With DFT (PBEsol), we obtain for ScZrRuAu in P4mm (remark: without LO-TO splitting) a highest-frequency Γ mode without LO–TO splitting of 271 cm-1.